1. ordered Ga0.25Al0.75As0.5P0.5 (No. 6), -4.5% uniaxial strain along [010]: SevenNet-0+D3(BJ) (machine-learned potential) average volume per atom 21.1 Å^3/atom
2. SiSSe (No. 25): LDA average volume per atom 21.6 Å^3/atom
3. Li2LaSbTe3S (Pm): r2SCAN+D3(BJ)+SOC average volume per atom 27.9 Å^3/atom
4. Sc3TiN2 (No. 194), at 6 GPa: r2SCAN average volume per atom 14.2 Å^3/atom